Computed values

ordered Ge0.75Si0.25 in P-4m2, no. 115 | B3PW91 | theoretical min. direct gap 1.464 eV
ClPSi in Ima2, no. 46 | GW (G0W0 from PBE) | theoretical min. direct gap 2.891 eV
ordered Ge0.2Si0.8C in Cm, no. 8, ε_[010] = -1.5%, uniaxial | GGA-PBE | theoretical min. direct gap 1.928 eV
AlB3N2P2 in Pmm2, no. 25 | HSE06@PBE | theoretical min. direct gap 2.059 eV
LaO3Y in P3m1, no. 156 | DFT-LDA | theoretical min. direct gap 4.282 eV
AgS2Y in R-3m, no. 166 | HSE | theoretical min. direct gap 3.333 eV
antifluorite Li2S in Fm-3m, +2% biaxial strain in the (001) plane | GW (G0W0 from PBE) | theoretical min. direct gap 5.849 eV
Cl2INa3 in P-3m1, no. 164, +0.8% equibiaxial strain in (0001) | GW (G0W0 from LDA) | theoretical min. direct gap 5.069 eV